crystal & space group & system & experiment & theory & remark & surface energy σ [J m-2] \\
\hline
CuAu-type NaBi & - & (110) slab, slab thickness = 4.9 Å & - & PBEsol & doubtful: it includes the strain energy of another functional's geometry & 0.30 \\
orthorhombic As1 Ga2 P2 Sb1 & Imm2 & (100) slab, slab thickness = 3.9 Å & - & PBEsol & doubtful: it includes the strain energy of another functional's geometry & 0.65 \\
RuNi2Si6 & Immm & (110) surface, 9.5 Å film & - & PBE & - & 1.18 \\
monoclinic Au2 Cu1 & C2/c & (001) slab, slab thickness = 9.1 Å & - & PBEsol & - & 1.09 \\
tetragonal Ba1 Fe2 S4 & I4/m & (100) slab, slab thickness = 7.3 Å & - & LDA & doubtful & 0.43 \\
trigonal Mg1 S1 Se1 Zn1 & P3m1 & (11$\bar{2}$0) slab, slab thickness = 6.1 Å & - & PBE & - & 0.43 \\
cubic Li$_2$S & - & (110) slab, slab thickness = 10.1 Å & - & RPBE & doubtful: it includes the strain energy of another functional's geometry & 0.53 \\
orthorhombic ordered Cs$_{0.5}$Rb$_{0.5}$O & Imm2 & (100) slab, slab thickness = 10.5 Å & - & PBEsol & - & 0.39 \\
Pt & - & (111) slab, slab thickness = 11.5 Å & Pt (Fm-3m): mean surface energy 2.28 J/m² (polycrystal) & MEAM (force field) & - & 1.71 \\
monoclinic Mo1 Si6 W2 & C2/m & (100) slab, slab thickness = 17.6 Å & - & MACE-MPA-0 (machine-learned potential) & - & 2.33 \\
monoclinic Ge2 Si2 Ta1 Ti1 & C2 & (100) slab, slab thickness = 8.5 Å & - & PET-MAD-S 1.6 (machine-learned potential) & - & 1.79 \\
C14 HfAl$_2$ & P6$_3$/mmc & (10$\bar{1}$0) slab, slab thickness = 13.5 Å & - & LDA & doubtful: it includes the strain energy of another functional's geometry & 1.93 \\
Cd5S4Se & Imm2 & (100) surface, 8.3 Å film & - & PBEsol & - & 0.40 \\
hexagonal Hf1 Si1 & P6$_3$/mmc & (11$\bar{2}$0) slab, slab thickness = 7.5 Å & - & PBEsol & doubtful: it includes the strain energy of another functional's geometry & 1.80 \\
wurtzite BeO & P63mc & (11-20) surface, 8.1 Å film & - & Tersoff (force field) & - & 0.87 \\
tetragonal N1 Nb1 & I4$_1$md & (110) slab, slab thickness = 4.1 Å & - & PBEsol & - & 2.95 \\
tetragonal ordered InAs$_{0.6}$Sb$_{0.4}$ & I$\bar{4}$m2 & (100) slab, slab thickness = 4.4 Å & - & LDA & doubtful: it includes the strain energy of another functional's geometry & 0.49 \\
B1 LaSe & - & (001) slab, slab thickness = 15.3 Å & - & PBE & - & 0.44 \\
tetragonal Al4 Cu1 Ir1 & I422 & (100) slab, slab thickness = 9.1 Å & - & PBE & - & 1.44 \\
rhombohedral Al4 Ni1 & R$\bar{3}$m & (10$\bar{1}$1) slab, slab thickness = 7.3 Å & - & EAM (force field) & - & 1.09 \\
Cr2CoAl & F-43m & (110) surface, 6.1 Å film & - & PBE & doubtful & 2.50 \\
tetragonal ordered AgI$_{0.5}$Br$_{0.5}$ & P4/nmm & (100) slab, slab thickness = 6.4 Å & - & PBE+D3(BJ) & doubtful: it includes the strain energy of another functional's geometry & 0.40 \\
tetragonal As4 C1 Zr4 & I4/mmm & (100) slab, slab thickness = 9.3 Å & - & PBEsol & - & 0.67 \\
orthorhombic ordered Sn$_{0.5}$Ge$_{0.5}$O$_2$ & Cmmm & (100) slab, slab thickness = 6.5 Å & - & PBE+D3(BJ) & doubtful: it includes the strain energy of another functional's geometry & 1.11 \\
rock-salt CaSe & Fm$\bar{3}$m & (001) slab, slab thickness = 8.8 Å & - & PBE & doubtful: it includes the strain energy of another functional's geometry & 0.37 \\
hexagonal Cd1 S1 & P6$_3$/mmc & (10$\bar{1}$0) slab, slab thickness = 9.9 Å & - & PBE & doubtful: it includes the strain energy of another functional's geometry & 0.40 \\
N1 Ti1 & - & (001) slab, slab thickness = 10.5 Å & - & MEAM (force field) & - & 1.30 \\
hexagonal Cd1 Pb1 & P$\bar{6}$m2 & (11$\bar{2}$0) slab, slab thickness = 8.5 Å & - & PW91 & - & 0.40 \\
tetragonal ordered Rb$_{0.5}$K$_{0.5}$Cl & P4/mmm & (110) slab, slab thickness = 19.7 Å & - & r2SCAN+SOC & doubtful: it includes the strain energy of another functional's geometry & 0.13 \\
rhombohedral Cd1 Se1 Te1 Zn1 & R3m & (11$\bar{2}$0) slab, slab thickness = 6.5 Å & - & PBEsol & - & 0.35 \\
AlB2N3 & Cc & (010) surface, 4.0 Å film & - & r²SCAN & - & 2.68 \\
tetragonal Ru2 Ti1 W1 & P4/mmm & (110) slab, slab thickness = 12.5 Å & - & PBEsol & - & 2.72 \\